* Pd2Ni (space group I4/mmm), +2% uniaxial strain along [001]: EAM (force field) lowest zone-centre optic mode frequency (negative when imaginary) 111.8 cm-1
* W$_{2}$Ti$_{2}$S$_{7}$Se (space group P3m1), ε$_{biax}$ = +3% in the (0001) plane, all other strains zero: rVV10 lowest zone-centre optic mode frequency (negative when imaginary) 11.46 cm-1
* rutile TiO$_{2}$ (space group P4$_{2}$/mnm): GFN1-xTB (tight binding) lowest zone-centre optic mode frequency (negative when imaginary) -174.8 cm-1
* HgF$_{2}$ (space group Pnma): PET-OMAD-S+D3(BJ) (machine-learned potential) lowest zone-centre optic mode frequency (negative when imaginary) 38.74 cm-1
* TaCoRh (space group C2/m), (001)-plane biaxial strain: -1%: GGA-PBEsol lowest zone-centre optic mode frequency (negative when imaginary) 109.9 cm-1
* KNaCdSiS2Se2 (space group P1): GGA-PBEsol lowest zone-centre optic mode frequency (negative when imaginary) 56.70 cm-1, average ε$_{∞}$ 5.330, static refractive index n(0) averaged over directions 2.309
* orthorhombic MgSiN2 (space group Pna21), +1.6% biaxial strain in the (001) plane: GGA-PBEsol lowest zone-centre optic mode frequency (negative when imaginary) 214.6 cm-1, average ε$_{∞}$ 4.458, static refractive index n(0) averaged over directions 2.111
* AuAsCO (space group P2$_{1}$/m): r²SCAN+D3(BJ) lowest zone-centre optic mode frequency (negative when imaginary) 37.82 cm-1, average ε$_{∞}$ 5.531, static refractive index n(0) averaged over directions 2.352
* MgCdSSe (space group P3m1), +3% biaxial strain in the (0001) plane, other dimensions held: r²SCAN lowest zone-centre optic mode frequency (negative when imaginary) 29.99 cm-1, average ε$_{∞}$ 4.842, static refractive index n(0) averaged over directions 2.200
* HfPdCuSi$_{2}$ (space group I$\bar{4}$m2): r²SCAN lowest zone-centre optic mode frequency (negative when imaginary) 101.9 cm-1
* MgInAlSe4 (space group I-4): PET-MAD-S 1.6 (machine-learned potential) lowest zone-centre optic mode frequency (negative when imaginary) 74.87 cm-1
* Ca2Al2Se5 (space group P-3m1), +1.5% biaxial strain in the (0001) plane: HSE06+D3 lowest zone-centre optic mode frequency (negative when imaginary) 36.64 cm-1